Compound & Space group & System & expt. & Functional & Remark & Work function Φ [eV] \\
\hline
monoclinic Cu₃InO₂ (100) surface & P2, no. 3 & 13.7 Å slab & - & GGA-PBEsol & - & 3.97 \\
Ag₃Au & - & (0001) film, with a thickness of about 10 Å & - & GGA-PBEsol & - & 4.70 \\
hexagonal CHf (11-20) surface & P6₃mc, no. 186 & 9.4 Å slab & CHf (Fm-3m): work function 3.4 eV & r²SCAN & - & 3.06 \\
HfO₄Zr & - & (010) film, ~7 Å thick ({100} of the parent tetragonal lattice), outermost O replaced by S & - & revTPSS & - & 4.29 \\
L12 Pd₃Sn (111) surface & - & 9.2 Å slab & - & r²SCAN & - & 4.74 \\
monoclinic HfTaTe₄ & P2/m, no. 10 & sheet, 4 layers thick & - & LDA & - & 4.79 \\
orthorhombic Ge₂MoSi₄W₂ (100) surface & Fmm2, no. 42 & 4.6 Å slab & - & r2SCAN+SOC & - & 4.71 \\
orthorhombic CoMo₂Ni (110) surface & Pmmm, no. 47 & 8.6 Å slab & - & GGA-PBE & - & 4.90 \\
NbW2S3Se3 & Cm & sheet, 2 layers & - & PBE+D3(BJ) & doubtful & 5.52 \\
monoclinic As₄HfMo (010) surface & Cm, no. 8 & 8.4 Å slab & - & optB88-vdW & - & 4.65 \\
Sn & - & (111) film, t ≈ 8 Å, outermost Sn atoms replaced with Ag & - & r²SCAN & - & 4.15 \\
tetragonal BW₂ (101) surface & I4/mcm, no. 140 & 7.2 Å slab & - & GGA-PBEsol & - & 4.39 \\
tetragonal Al₄CuRu (100) surface & I422, no. 97 & 11.9 Å slab & - & LDA & - & 4.19 \\
orthorhombic B₂CoNi (010) surface & Amm2, no. 38 & 7.3 Å slab & - & GGA-PBE & - & 4.97 \\
rutile VO2 & P42/mnm & (001) surface, 7.0 Å film & VO2 (P21/c): work function 4.81 eV & revPBE & - & 4.40 \\
trigonal CMoTi (11-20) surface & P3m1, no. 156 & 6.0 Å slab & - & GGA-PBE & - & 3.43 \\